Computed values

dolomite CaMgC2O6 (R-3), +1.6% uniaxial strain along [11-20] | evGW0@r2SCAN | calculated E_g^dir 9.783 eV
Sr₄CrFeO₆ (C2/m), -0.8% uniaxial deformation along [001] | r2SCAN | mean atomic volume 14.9 Å³ per atom
WCo₂Zn (P4/mmm), (001) plane strained biaxially by -2.4%, remaining dimensions unchanged | r2SCAN | density of states N(E) averaged over approximately E_F ± 0.2 eV 0.591 states/eV per atom | mean Fermi velocity ⟨v_F⟩ 4.746 10⁵ m/s | strain energy per atom 24.30 meV/atom | average in-plane stress (σ_xx + σ_yy)/2 (tensile > 0) -14.38 GPa
Rb₂Cu₂STe (Amm2), -3% uniaxial deformation along [010] | DD-RSH-CAM | calculated E_g^dir 3.422 eV